{"formula": "TaVNi2B6", "sg": "Amm2, #38", "xc": "DFT-r2SCAN", "formation energy [eV/atom]": -0.5}
{"formula": "Pb2Th5O11F2", "sg": "Imm2, #44", "xc": "DFT-r2SCAN", "formation energy [eV/atom]": -3.6}